First-principles data

Q: What does r2SCAN meta-GGA give for N incorporated on the O sublattice (3-fold site) in M'-yttrium tantalate (12.5% N doping) (remark: doubtful)?
A: The largest spin moment on one atom is 0.545 μB.

Task: estimate the r2SCAN meta-GGA result for MoMnAs(110) [F-43m] (t_film = 9.9 Å) (remark: doubtful).
Answer: largest spin moment on one atom 3.119 μB

Q: What does HSE06 hybrid DFT give for the (110) surface of Ni2P2O7 [C2/m] (14.9 Å film) (remark: not the ground state)?
A: The largest spin moment on one atom is 1.787 μB.

Q: What does DFT (PBEsol) give for Mg4Ce2PtCu [Pm]?
A: The largest spin moment on one atom is 0.740 μB.

Q: What does DFT-LDA give for SrV3O8(110) [C2/m] (t_film = 4.7 Å)?
A: The largest spin moment on one atom is 0.803 μB.

Task: estimate the HISS result for a sheet of CrGaSe3 [P21/m] (2 layers).
Answer: largest spin moment on one atom 3.183 μB

Task: estimate the r²SCAN+rVV10 result for Cu2CoGeS4 [I-42m] (remark: not the ground state).
Answer: largest spin moment on one atom 2.323 μB

Task: estimate the DFT-LDA result for CsMnBiCl6 [P312].
Answer: largest spin moment on one atom 4.768 μB

Q: What does DFT (PBEsol) give for RbAmO2F2(11-20) [R-3m] (t_film = 4.2 Å)?
A: The largest spin moment on one atom is 3.325 μB.

Task: estimate the HSE03 result for Nb2VO6 [P4_2/mnm] (remark: not the ground state).
Answer: largest spin moment on one atom 2.154 μB

Q: What does HSEsol give for CeCuOTe [P4/nmm]?
A: The largest spin moment on one atom is 0.915 μB.

Q: What does HSE06 hybrid DFT give for Se incorporated on the Br sublattice (next to 2 K and 2 Sr) in KSrBr3 [Cmcm] (sublattice concentration 1/18) (remark: doubtful)?
A: The largest spin moment on one atom is 0.762 μB.

Task: estimate the r²SCAN+rVV10 result for Mn2SCl2 [C2/m].
Answer: largest spin moment on one atom 4.462 μB

Task: estimate the r²SCAN+D3(BJ) result for a sheet of V2CdBr6 [C2/m] (1-layer slab) (remark: not the ground state).
Answer: largest spin moment on one atom 2.709 μB

Task: estimate the r2SCAN meta-GGA result for a neutral vacant Br site (site 2 of 2) in Cs2AsBr5 [I4mm] (supercell size: 32 atoms) (remark: doubtful).
Answer: largest spin moment on one atom 0.532 μB

Task: estimate the MGGAC result for Al2V2O7 [C2/c].
Answer: largest spin moment on one atom 1.041 μB

Q: What does HSE06 hybrid DFT give for C incorporated on the O sublattice (next to 2 Zr) in K2NiF4-type Ba2ZrO4 (sublattice concentration 1/20) (remark: doubtful: differences from other cells or methods may come from unequal k-meshes, smearings or other settings)?
A: The largest spin moment on one atom is 1.165 μB.

Task: estimate the r2SCAN meta-GGA result for Cr incorporated on the Si sublattice (site 2 of 2) in y-YDS (sublattice concentration 1/8) (remark: doubtful: two programs disagree under PBEsol).
Answer: largest spin moment on one atom 1.587 μB

Task: estimate the r²SCAN+D3(BJ) result for TiAl2Br8 [C2/c].
Answer: largest spin moment on one atom 1.690 μB

Task: estimate the r2SCAN meta-GGA result for LaFe2AlO6 [Imm2].
Answer: largest spin moment on one atom 3.998 μB

Q: What does r²SCAN+rVV10 give for VPO4F [P-1]?
A: The largest spin moment on one atom is 0.890 μB.

Q: What does r2SCAN meta-GGA give for Zr substituting for Ca (site 2 of 3) in breyite (CaSiO3) [P-1] (1 in 6) (remark: doubtful: two programs disagree under PBEsol)?
A: The largest spin moment on one atom is 1.261 μB.

Q: What does HISS give for Si incorporated on the Sb sublattice in half-Heusler ErNiSb [F-43m] (sublattice concentration 1/8)?
A: The largest spin moment on one atom is 3.019 μB.

Q: What does PBEsol+U give for Ga2MnWO8 [Cmmm]?
A: The largest spin moment on one atom is 2.904 μB.